LDA+U predicts that ferroselite (iron diselenide) (under biaxial strain of +1% in the (010) plane) (remark: without LO-TO splitting) has a highest zone-center phonon of 337 cm⁻¹.

PET-OMat-S (machine-learned potential) gives Ag5 In4 Sn1 [Cm, #8] (remark: doubtful: it relaxed to a cell whose proportions differ from the given one's by over 8%) a bulk modulus of 52 GPa.